Computed values

gaseous AsCl3 (name: arsenic trichloride) was studied in PBE0-D3(BJ)//ωB97X-D3(BJ) (remark: not checked against measurements), where its AIE equals 10.25 eV, its adiabatic electron affinity Eea equals 1.81 eV and its anion vertical detachment energy equals 3.80 eV.
an isolated pair of neutral Ba and Au atoms (lowest electronic state found, spin-unrestricted) was studied in scalar-relativistic LDA (remark: unlike r2SCAN's), where its 2M_S at R = 0.45 Å equals 1 and its 2M_S at R = 0.8 Å equals 3.
Within DD-RSH-CAM, a Co_C center in 3C-SiC (remark: less sure for a partly filled d or f shell; a lower state may be missing; this method missed its lab check) is found to have an ε(+3/+2) − Ev of 0.66 eV, an Ec − ε(+3/+2) of 1.79 eV, an ε(+2/+1) − Ev of 1.54 eV and an Ec − ε(+2/+1) of 0.90 eV.
Within r²SCAN+rVV10//rev-vdW-DF2, atomic fluorine overlayer on the copper (111) surface (0.9 nm² cell) is found to have an integral formation energy per adsorbate at 15.5 nm⁻², referred to gaseous F2 of -2.68 eV and an integral formation energy per adsorbate at 17.7 nm⁻², referred to gaseous F2 of -2.48 eV.
an adatom of F on free-standing monolayer GaS was studied in DFT-HSE06 (remark: the same atoms are lower as another defect; not checked against measurements), where its binding energy of the free neutral atom to the sheet (positive if bound) equals 2.25 eV.
Within RPBE//rev-vdW-DF2, the reaction Ir(hfac)* + O* → Ir* + CF3C(O)2CHC(CF3)O* on Ir(211) (hfac: hexafluoroacetylacetonate) (remark: the barrier may be too low, as DFT didn't follow the whole path; a much lower path may exist) is found to have a reaction barrier referenced to the separately adsorbed reactants of 2.64 eV.
Pt on C's site in C (space group Fd-3m) was studied in G₀W₀@r²SCAN + r²SCAN relaxation energies (remark: spin-orbit coupling matters here, and is left out; less sure for a partly filled d or f shell; an unsure finite-size correction; the host's gap may be too narrow; not converged with the cell's size; not checked against measurements), where its ε(+2/+1) − Ev equals 1.45 eV.
Within DFT-r2SCAN, an O atom (bonded to 2 In, 1 Ga and 1 Zn; to 1 In, 1 Ga and 1 Zn without the defect; 3.36 Å from the defect) at interstitial H (charge -1; as a hydroxyl; nearest metals Zn at 2.6 Å, In at 2.6 Å, In at 2.7 Å, Ga at 3.0 Å and In at 3.4 Å) in a-InGaZnO4 obtained at a quenching rate of 270 K ps⁻¹ (remark: such values missed their lab check; a learned potential made the glass; metals trap two of the electrons, and in HSE06 such forms are almost never as stable as charge +1) is found to have a C_Q(¹⁷O) of 1.19 MHz and a η (EFG) of 0.87.
A Si_Zr center in monoclinic ZrO2 (space group P2_1/c) (charge +1, spin 1/2, about C1 symmetry, nucleus: O with 3 Zr at 2.07 to 2.18 Å and 1 O at 2.38 Å, 2.38 Å from the atom with the most spin) was studied in DFT-HSE06, where its ¹⁷O isotropic hyperfine coupling constant equals -33.7 MHz, its anisotropic ¹⁷O hyperfine coupling constant b (A∥ = a + 2b) equals -26.5 MHz, its ¹⁷O nuclear quadrupole coupling e²Qq/h equals -2.04 MHz, its quadrupole asymmetry parameter equals 0.47, its Voronoi atomic spin population ρ equals 0.157 electrons and its site-projected net spin of s character (PAW sphere) equals 0.005 electrons.
Within r²SCAN-D4//ωB97X-D3(BJ), the reactant complex of the gas-phase ligand exchange ScCl3 + SiH(CH3)3 → ScHCl2 + SiCl(CH3)3 (singlet) (remark: not checked against measurements) is found to have a H(298 K) − ΣH(free reactants, 298 K) of -74.2 kJ mol⁻¹.
Pt5Bi8I3 (space group C2/m) (r2SCAN structure, axes b < c < a) was studied in LAK + Boltzmann transport with a constant mean free path (remark: not checked against measurements; without dispersion, so weakly bound layers or chains may lie too far apart), where its transverse orbital magnetoresistance Δρ/ρ at Bλ = 100 T nm (averaged over three axes) equals 2.3 %, its transverse orbital magnetoresistance Δρ/ρ at Bλ = 1000 T nm (averaged over three axes) equals 82 %, its ordinary (orbital) longitudinal magnetoresistance averaged over three axes at a field–mean-free-path product of 100 T nm equals 1.4 % and its ordinary (orbital) longitudinal magnetoresistance averaged over three axes at a field–mean-free-path product of 1000 T nm equals 30 %.
In migration by the vacancy mechanism in WSi2 (space group I4/mmm) (on Si's site, paired with a vacancy of Si) was studied in RPBE on r²SCAN geometries (remark: not checked against measurements; activation energies built on it missed their lab check), where its migration energy in the (001) plane equals 0.84 eV, its Em (3D), upper bound equals 1.61 eV and its energy of the highest solute–vacancy exchange transition state above the lowest-energy solute–vacancy pair equals 0.45 eV.
A Cu_In center in bixbyite In2O3 (S6-symmetric In site, charge +2, no free-carrier scattering, 1e20 defects/cm³) was studied in r²SCAN + T-matrix and Boltzmann transport (remark: this method missed its lab check on dopants that give free carriers; the defect's scattering is probably a little low; sensitive to a small gap between the defect's levels), where its average phonon-defect scattering rate at 0.5 THz due to force-constant changes only equals 0.059 ns⁻¹, its average phonon-defect scattering rate at 1 THz due to force-constant changes only equals 0.73 ns⁻¹, its average phonon-defect scattering rate at 1.5 THz due to force-constant changes only equals 2.8 ns⁻¹, its average phonon-defect scattering rate at 2 THz due to force-constant changes only equals 7.0 ns⁻¹, its average phonon-defect scattering rate at 3 THz due to force-constant changes only equals 37 ns⁻¹ and its average phonon-defect scattering rate at 4 THz due to force-constant changes only equals 60 ns⁻¹.
the reaction Al(Me-amd)I2* → AlI2* + Me-amd* on Al-terminated θ-CuAl2(001) (Me-amd: N,N'-dimethylacetamidinate) was studied in optB88-vdW//rev-vdW-DF2 (remark: the same calculation in rev-vdW-DF2 missed its lab check; only an estimate, as no saddle converged), where its barrier height from the adsorbed reactant to the transition state equals 0.31 eV and its apparent activation barrier, referenced to the gas-phase reactant equals -1.84 eV.
Within transition-state theory on optB88-vdW//r²SCAN+rVV10, MoO2Cl2 adsorbed on a full inhibitor layer of trimethoxy(propyl)silane (bound by Si(nPr)(OMe)3 → SiC5H13O2* + CH2O* + ½ H2; 2.0 per nm²) on clean (110) surface of tungsten (1.48 nm² cell) (remark: not checked against measurements; the adsorbed precursor is ionized, so this holds only at about one per cell; the reference layer relaxed to a lower form; with estimated vibrations) is found to have an Ea(molecular desorption, 400 °C) in the Arrhenius rate law of 1.16 eV, a 250 °C rate constant for desorption as the intact molecule, as log10(k/s⁻¹) of 5.2, a 400 °C rate constant for desorption as the intact molecule, as log10(k/s⁻¹) of 7.8 and a 550 °C rate constant for desorption as the intact molecule, as log10(k/s⁻¹) of 9.3.
The reaction MoCl5 → MoCl4* + Cl* at a full inhibitor layer of pyridine (bound by pyridine → pyridine*; 2.5 per nm²) on clean (0001) surface of ruthenium (1.57 nm² cell) was studied in r²SCAN+rVV10 (remark: includes a rearrangement of the surface; the inhibitors move aside, over an unknown barrier), where its d(Mo–Cl) of the reacting pair at the TS equals 2.98 Å, its d(Mo–Ru) of the reacting pair at the TS equals 3.67 Å and its d(Cl–Ru) of the reacting pair at the TS equals 3.37 Å.
Within RPBE+D4, diffusion of the Si self-interstitial along the coincidence interface of C54 TiSi2(001) with two sheets of graphene (matched at 1:4 surface cells, rotated by 0.1°, graphene strained by -2.8% and -3.4%, with a the shortest axis and c the longest) (remark: the same calculation in r2SCAN missed its lab check; an idealized interface; its dispersion energy is unsure; may depend on the cell's width) is found to have a ΔEm ([110]) of 1.65 eV, an in-plane migration barrier perpendicular to [110] of 1.41 eV, a migration barrier along the easiest direction, referenced to bulk of 1.28 eV and a migration barrier in the easiest direction minus the bulk's, plus the segregation energy of -0.64 eV.
Within r²SCAN-D4//ωB97X-D3(BJ), the gas-phase dissociative ionization e⁻ + ZrHCl3 → ZrCl3⁺ + H + 2 e⁻ (remark: not checked against measurements) is found to have a 0 K thermochemical threshold energy of 10.62 eV.
The reaction GeH4 → GeH3* + H* (opening one of the surface's Si-Si bonds) on Si(100) (2×1) reconstructed surface with every dimer atom capped by one Cl (1.18 nm² cell, gas at 10 Pa) was studied in transition-state theory on r²SCAN+rVV10 (remark: this method missed its lab check on sticking probabilities; an approximate top, which may be no true saddle; the product can fall back, so it assumes a further step that takes 1 s), where its log₁₀ of the net reaction rate per surface site (s⁻¹) at 150 °C, side reactions ignored equals -21.9, its log₁₀ of the net reaction rate per surface site (s⁻¹) at 250 °C, side reactions ignored equals -17.4, its log₁₀ of the net reaction rate per surface site (s⁻¹) at 350 °C, side reactions ignored equals -15.3 and its log₁₀ of the net reaction rate per surface site (s⁻¹) at 450 °C, side reactions ignored equals -14.7.
Within DFT-HSE06, a Ca_Ga center in wurtzite GaN (net spin 1 μB at charge 0 and 0 μB at charge -1) (remark: such energies were too low in their lab check) is found to have a classical (Franck-Condon) emission energy for radiative electron capture at charge 0 of 2.09 eV and a vertical valence-band-to-defect transition energy, initial charge 0 of 1.12 eV.
the formation of the PtF4⁺/F⁻ ion pair in electron collisions with free PtF5 molecules was studied in PBE0-D3(BJ)//ωB97X-D3(BJ) (remark: not checked against measurements), where its 0 K thermochemical threshold energy equals 10.52 eV.
the gas-phase conversion of IrCl(CO)3 to Ir(CH3O)(CO)3 via protonolysis by CH3OH with release of HCl was studied in CCSD(T)//ωB97X-D3(BJ) (remark: the same calculation in ωB97M-V missed its lab check on transition metals' reaction enthalpies), where its heat of reaction ΔH at 298 K equals 86.9 kJ mol⁻¹.
aqueous [Cu(C6H5N3)(H2O)5]²⁺ (octahedral, doublet, ligand bound by 1 ring N, protonated at ring N; ligand, in any protonation state: benzotriazole) was studied in ωB97M-V/SMD//B3LYP-D4 with no outer waters (remark: a structure keeps a stray imaginary mode), where its Wiberg bond index (WBI) for Cu–N(ligand ring) equals 0.26, its Cu–Ow Wiberg bond index (min) equals 0.07 and its maximum Cu–OH₂ Wiberg bond index equals 0.18.
Within r²SCAN+rVV10, perovskite CaTiO3:La,Sc (2 La_Ca + 2 Sc_Ti per 8 f.u.) (one quasi-random cell, stress-free, space group P1, pseudocubic axes a ≤ b ≤ c) (remark: not checked against measurements; the perovskite cell's tilts and polarity may come from its cation order) is found to have a mean interoctahedral B–X–B bond angle of 153.0 deg and a largest departure of a unit-cell angle from 90° of 0.7 deg.
Within transition-state theory on optB88-vdW//r²SCAN+rVV10 (no better than guessing on published processes), the initial uptake of AsH3 with no inhibitor on bare Si(100), with buckled dimers (p(2×2)) versus methylated amorphous SiO2 (a model of SiOCH), with 2.8 Si-CH3 and 1.4 OH per nm² (precursor at 10 Pa) (remark: r2SCAN+rVV10 missed its lab check on sticking probabilities; first steps on ideal surfaces, not a film's selectivity; one patch of a glass that a learned potential made; the limits are for a further step that takes 1 s or no time; the slab may have a lower form; this approach missed its lab check on selectivity) is found to have a log10(uptake rate on bare Si / uptake rate on SiOCH) at 500 °C (lower bound) of 13.9, a log10(uptake rate on bare Si / uptake rate on SiOCH) at 600 °C (lower bound) of 10.9, a log10 uptake rate ratio (bare Si/SiOCH, 500 °C, upper bound) of 16.6 and a log10 uptake rate ratio (bare Si/SiOCH, 600 °C, upper bound) of 14.9.
hexagonal Ni4CaB (space group P6/mmm) (r2SCAN structure) was studied in DFT-r2SCAN, where its Sharvin conductance per unit area through the (0001) plane equals 0.390 ×10¹⁵ S/m², its Sharvin conductance per unit area through the (10-10) plane equals 0.425 ×10¹⁵ S/m², its Sharvin conductance per unit area through the (11-20) plane equals 0.421 ×10¹⁵ S/m² and its Sharvin conductance per unit area through the (10-11) plane equals 0.450 ×10¹⁵ S/m².
the gas-phase reaction Mo(OiPr)4 → MoH(OiPr)3 + Me2CO was studied in PBE0-D3(BJ) (remark: not checked against measurements; a ground state's spin is unsure), where its heat of reaction at 298 K (ΔH, negative if exothermic) equals 111.2 kJ mol⁻¹ and its ΔrS(298 K, 1 bar) equals 193 J/(mol K).
Within rev-vdW-DF2//r²SCAN+rVV10, HF-treated ZnO(10-10) (wurtzite, bare before treatment, 3.0 molecules adsorbed per nm²) (1.34 nm² cell) is found to have a change in vacuum level on surface modification, aligned to the potential in the slab interior of 1.08 eV.
The ligand transfer Cl* + H(Me2amd) → Me2amd* + HCl (Me2amd = N,N'-dimethylacetamidinate), which hands Me2amd to a top Mg atom (originally bonded to 5 Cl) on MgCl2(10-14) surface (1.56 nm² cell) was studied in HSE06-D3(BJ)//r²SCAN+rVV10 (remark: not checked against measurements), where its initial-state adsorption energy E_ads (negative values indicate binding) equals -1.47 eV, its reaction energy before product desorption, relative to the separated reactants equals 0.44 eV and its energy of reaction from isolated reactants to desorbed products, with the surface in its most stable structure found equals 0.41 eV.
gaseous Ir(MeCp)(SiH3)2 was studied in ωB97X-D3(BJ), where its dipole moment equals 5.28 D.
Within RPBE + dilute-defect thermodynamics, Si vacancy in OsSi (space group Pm-3m) (remark: the same calculation in r2SCAN missed its lab check on diffusion in compounds; uses lower magnetic states in which it wasn't relaxed) is found to have an E_f^eff (300 °C, stoichiometric) of 0.97 eV, an apparent activation energy of defect formation at 300 °C for a 0.2 at.% Os excess of 0.00 eV and an apparent activation energy of defect formation at 300 °C for a 0.2 at.% Si excess of 1.93 eV.
Within PBEsol ΔSCF on r²SCAN+rVV10 geometries, a surface Al atom (bonded to 3 N, and to Cl of the adsorbate; 2.0 Å below the adsorbate-free surface's top heavy atom) beside reacted SiCl4 (split into Cl3H2NSi (with NH2 from the slab, with no bond to the surface) and Cl (on Al)) on (3NH2 + NH3)/AlN(0001) with one adsorbate on each top-layer Al (coverage 1.00 per nm²) (remark: its lab check passed, but had no case like this; the slab has an unscreened polarization field; the slab's own field lowers the top's lines by roughly 0.55 eV against the substrate's; other products may be lower) is found to have an Al 2p3/2 binding energy shift relative to the substrate peak of 0.09 eV.